We ran DFT-r2SCAN on intermetallic Sr4Ag in Fdd2 and found that its calculated VBM–CBM gap is 0.00 eV.

We ran DFT-r2SCAN on a Zr_La center in barium lanthanum iron oxide Ba2LaFeO6 in Fm-3m (substituted fraction x = 1/4) and found that its highest spin magnetic moment among all atomic sites is 2.948 μ_B.

When ordered BaHf0.5Zr0.25Ti0.25S3 in I4mm is calculated with DFT-r2SCAN, the conduction-band effective mass is 0.29 m₀.

We ran r2SCAN+rVV10 on YPdNiIn in F-43m and found that its E_f is -0.61 eV atom⁻¹.

We ran WC on a film with its surfaces parallel to the (10-10) planes of intermetallic CaBi (thickness ≈ 13 Å) (remark: doubtful) and found that its near-Fermi-level density of states (DOS, window half-width ≈ 0.2 eV) is 0.333 states/eV per atom.

When the (100) surface of rubidium gold selenide RbAuSe in Cmcm (t_film = 6.8 Å) is calculated with DFT-r2SCAN, the VBM depth below vacuum is 4.59 eV.

When ordered PbS0.2Se0.6Te0.2(100) in I4mm (t_film = 6.5 Å) is calculated with BLYP, the VBM depth below vacuum is 4.30 eV.

When a Sb_Fe center in full-Heusler AlFeCo2 (substituted fraction x = 1/8) is calculated with DFT-r2SCAN, the unit cell dimension a is 5.702 Å, the doped-site bond distance d_avg, averaged over the 8 nearest neighbours is 2.517 Å and the relative variation of the volume per atom is 2.321 %.

We ran DFT-PBEsol on intermetallic Ti2WCu4Al(010) in P2_1/m (t_film = 5.0 Å) and found that its E_vac − EF is 3.86 eV.

When scandium digermanide(001) in Cmcm (t_film = 9.4 Å) is calculated with DFT-r2SCAN, the E_vac − EF is 4.12 eV.

When Ca4Zn2Cd2As3P in Pm is calculated with MACE-MPA-0 (machine-learned potential), the compression modulus is 46 GPa.

We ran DFT-r2SCAN on Zr4CSb2As(11-20) in P-3m1 (t_film = 3.6 Å) and found that its specific surface energy is 1.05 J m⁻².

We ran DFT-HSE06 on a Co_Ni center in titanium nickel silicide Ti3Ni2Si4 in C2/m (substituted fraction x = 1/8) and found that its near-Fermi-level density of states (DOS, window half-width ≈ 0.4 eV) is 0.347 states/eV per atom.

When La5YNi4Au4 in P-1 is calculated with MACE-MPA-0 (machine-learned potential), the average volume per atom is 23.9 Å³ per atom.

We ran PET-OMAD-S+D3(BJ) (machine-learned potential) on InPS3Se in P1 and found that its Voigt–Reuss–Hill shear modulus is 13.56 GPa, its aggregate Young's modulus Y (VRH) is 34.99 GPa and its Voigt-Reuss-Hill Poisson ratio ν_VRH is 0.290.

We ran DFT-PBEsol on intermetallic ScNiCu(100) in Cmcm (t_film = 7.9 Å) and found that its calculated VBM–CBM gap is 0.00 eV.